Computed values

We ran HSEsol on the (001) surface plane of CsAlSe2 [C2/c] (11.1 Å thick film) and found that its ionization potential (IP) is 5.76 eV.
When the (010) surface of Ga2V2O7 [C2/m] (4.3 Å film) is calculated with hybrid DFT (HSE06), the ionization potential (IP) is 5.84 eV.
When a sheet of CoSBr [C2/m] (2 layers) is calculated with vdW-DF3-opt2, the ionization potential (IP) is 5.72 eV.
We ran DFT (PBEsol) on the (010) surface plane of FeTa2O6 [C2/m] (3.8 Å thick film) and found that its ionization potential (IP) is 4.23 eV.